First-principles data

[r²SCAN, from the elastic constants] GaSCl [P213]: v_L (polycrystal) = 2.40 km/s, S-wave velocity V_S of the polycrystalline aggregate = 1.50 km/s, Debye temperature θ_D calculated from elastic constants = 162 K